DFT results

Within r2SCAN meta-GGA, Mo4Nb5 (space group I4/mmm) is found to have a mean Bader basin volume (Nb) of 16.0 Å³ and a mean Bader basin volume (Mo) of 17.9 Å³.

Within r2SCAN meta-GGA, IrZnSn4 (space group C2/m) is found to have a mean Bader basin volume (Ir) of 22.6 Å³, a mean Bader basin volume (Zn) of 15.1 Å³ and a mean Bader basin volume (Sn) of 22.9 Å³.

Sn4GaAg3Sr2 (space group P-4m2) was studied in r2SCAN meta-GGA, where its mean Bader basin volume (Sr) equals 20.8 Å³, its mean Bader basin volume (Ag) equals 24.8 Å³, its mean Bader basin volume (Ga) equals 21.9 Å³ and its mean Bader basin volume (Sn) equals 28.9 Å³.

C16H15F6N2P (space group P-1) was studied in r2SCAN+rVV10, where its mean Bader basin volume (C) equals 10.6 Å³, its mean Bader basin volume (H) equals 6.2 Å³, its mean Bader basin volume (P) equals 2.2 Å³, its mean Bader basin volume (N) equals 11.1 Å³ and its mean Bader basin volume (F) equals 15.0 Å³.

ZnAgCaBa (space group F-43m) was studied in r2SCAN meta-GGA, where its mean Bader basin volume (Ba) equals 28.7 Å³, its mean Bader basin volume (Ca) equals 17.5 Å³, its mean Bader basin volume (Ag) equals 37.6 Å³ and its mean Bader basin volume (Zn) equals 34.8 Å³.

Within r2SCAN meta-GGA, Rh2GaB2 (space group I4/mmm) is found to have a mean Bader basin volume (Rh) of 15.1 Å³, a mean Bader basin volume (Ga) of 11.8 Å³ and a mean Bader basin volume (B) of 6.7 Å³.

Within r2SCAN meta-GGA, AlNiNb (space group I4mm) is found to have a mean Bader basin volume (Nb) of 16.2 Å³, a mean Bader basin volume (Ni) of 16.7 Å³ and a mean Bader basin volume (Al) of 9.2 Å³.

AlNa3Sb2 (space group Ibam) was studied in r2SCAN+rVV10, where its mean Bader basin volume (Na) equals 11.0 Å³, its mean Bader basin volume (Al) equals 11.4 Å³ and its mean Bader basin volume (Sb) equals 60.4 Å³.

C10H8CoN2O6V2 (space group P-1) was studied in r2SCAN+rVV10, where its mean Bader basin volume (N) equals 12.9 Å³, its mean Bader basin volume (H) equals 5.7 Å³, its mean Bader basin volume (Co) equals 10.0 Å³, its mean Bader basin volume (V) equals 7.7 Å³, its mean Bader basin volume (C) equals 10.5 Å³ and its mean Bader basin volume (O) equals 17.3 Å³.

Within r2SCAN+rVV10, C2H16N2Na4O16P4Zn (space group P-1) is found to have a mean Bader basin volume (H) of 2.3 Å³.

Within r2SCAN meta-GGA, ScY2LaSe4 (space group P2/m) is found to have a mean Bader basin volume (La) of 22.3 Å³, a mean Bader basin volume (Y) of 16.3 Å³, a mean Bader basin volume (Sc) of 12.9 Å³ and a mean Bader basin volume (Se) of 31.6 Å³.

PbAc2I2 (space group R-3m) was studied in r2SCAN+rVV10, where its mean Bader basin volume (Pb) equals 50.9 Å³, its mean Bader basin volume (Ac) equals 29.4 Å³ and its mean Bader basin volume (I) equals 55.0 Å³.

Within r2SCAN meta-GGA, GaMnNb (space group Imma) is found to have a mean Bader basin volume (Nb) of 16.7 Å³, a mean Bader basin volume (Mn) of 13.4 Å³ and a mean Bader basin volume (Ga) of 15.3 Å³.

Within r2SCAN meta-GGA, Ga3PtMg2 (space group P6_3/mmc) is found to have a mean Bader basin volume (Mg) of 6.4 Å³, a mean Bader basin volume (Pt) of 29.1 Å³ and a mean Bader basin volume (Ga) of 19.3 Å³.

SnMgSiO5 (space group C2/c) was studied in r2SCAN meta-GGA, where its mean Bader basin volume (Mg) equals 5.7 Å³, its mean Bader basin volume (Sn) equals 9.5 Å³, its mean Bader basin volume (Si) equals 2.8 Å³ and its mean Bader basin volume (O) equals 14.6 Å³.

Within r2SCAN meta-GGA, Ga2NiSr (space group Cmcm) is found to have a mean Bader basin volume (Sr) of 19.8 Å³, a mean Bader basin volume (Ni) of 17.1 Å³ and a mean Bader basin volume (Ga) of 21.7 Å³.